## MgCu2GeSe4 (I-42m)
perturbation theory (r2SCAN) results
ε∞ (AMSET input): 9.5

## HgMg2Te3 (130) surface (Imm2)
r2SCAN+rVV10 results
specific surface energy: 0.45 J m⁻²